- (Mg, Si)-codoped w-GaN with Mg on 16.7% and Si on 16.7% of cation sites, stress-free, one quasi-random Ga32Mg8Si8N48 cell: DFT-HSE06 (remark: not checked against measurements) electromechanical coupling coefficient k_t² 2.3 %
- reactant complex of the gas-phase ligand exchange Pt(CH3)2(cod) + AlH3 → PtH(CH3)(cod) + AlH2(CH3), singlet; cod: 1,5-cyclooctadiene: ωB97M-V//ωB97X-D3(BJ) (remark: not checked against measurements) enthalpy relative to the separated reactants at 298 K -70.4 kJ mol⁻¹
- clean Mo(110), ordered monolayer of the phosphonic acid C18H39O3P (R-PO(OH)2 → RPO3* + H2, R = octadecyl): rev-vdW-DF2 (remark: not checked against measurements; a small difference, which magnifies errors) reaction energy ΔE_r per molecule inserted into the monolayer (from 3.58 to 4.09 molecules/nm², negative if downhill) -4.1 eV, reaction energy ΔE_r per molecule inserted into the monolayer (from 4.09 to 4.77 molecules/nm², negative if downhill) -4.3 eV
- loss of a neutral Ge atom from gaseous GeH⁺ to give H⁺: ωB97M-V//ωB97X-D3(BJ) (remark: not checked against measurements; an atom's spin-orbit lowering may be too small) ΔE of dissociation at 0 K 8.58 eV
- wet-etch step in which aqueous F⁻ breaks the Ge-Si bond of the SiGe cluster model Ge(GeH3)2(OH)-SiH3, 3 further explicit waters, etchant at 1 mol/L, direct path with no adduct: ωB97M-V/SMD//B3LYP-D4 (remark: this method missed its lab check) E_el(reactant complex) − E_el(separated reactants) -44.3 kJ mol⁻¹, relative electronic energy of the bond-cleaved intermediate with a new group on the central atom (separated reactants as zero) 71.0 kJ mol⁻¹, second-step (H transfer) transition-state electronic energy relative to the reactants at infinite separation 87.8 kJ mol⁻¹, E_elec(PC) rel. to isolated reactants -11.9 kJ mol⁻¹
- gaseous IrH, name: iridium monohydride: ωB97X-D3(BJ) Hirshfeld atomic charge of Ir 0.06 e, Hirshfeld atomic charge of H -0.06 e, Hirshfeld atomic spin population of iridium 2.00, Hirshfeld atomic spin population of hydrogen -0.01
- HNCO on α-cristobalite SiO2(101) with 4.9 single silanols per nm², coverage 0.61 per nm², intact: HSE06-D3//r2SCAN+rVV10 (remark: the same calculation in r2SCAN+rVV10 missed its lab check; at best metastable, as a reacted form is lower in r2SCAN+rVV10) binding energy to the surface (negative if bound) -0.59 eV
- gas-phase EI fragmentation pathway GeCl2(CO) + e⁻ → [GeCl2]⁺ + CO + 2e⁻: B2GP-PLYP-D3(BJ)//ωB97X-D3(BJ) (remark: not checked against measurements) thermodynamic threshold energy at 0 K 10.23 eV